First-principles data

non-crystalline HfO2 with 6.7 F atoms per square nanometre, reaction HfH3* + F* + SiH4(g) → HfH4* + SiH3F(g) at a top Hf atom (originally bonded to 5 F and 1 O), A = 1.19 nm² per surface cell by r2SCAN+rVV10 (remark: not checked against measurements; one patch of a glass that a learned potential made; the surface is metastable, as it has a lower form) => reaction energy of the ligand's uptake 1.09 eV